CaMgO2S2Zn2 [P3m1, no. 156], 2 + 2 superlattice / PBEsol / formation energy -1.72 eV/atom
CoIn4Rh [Pmmm, no. 47], 2 + 2 superlattice / PBEsol / formation energy -0.16 eV/atom